formula	symmetry	system	theory	result
Ga4InAlAs6	Cm	(010) facet, d_slab = 12.2 Å	DFT-PBEsol	conduction band minimum below the vacuum level 4.24 eV
KSrCO3F	P-6m2	(11-20) surface, 13.1 Å film	DFT-PBEsol	ionization energy 5.54 eV
Zn3CdSeS2Te	Pmm2	-	Stillinger-Weber (force field)	energy of mixing ΔE_mix (reference states: CdZn3Se3Te and CdZn3S3Te, both in space group Pmm2) 1.153 meV per atom
W3Nb2	Fmmm	(010) facet, d_slab = 4.5 Å	DFT (r2SCAN)	density of states within about 0.2 eV of the Fermi energy 1.123 states/eV per atom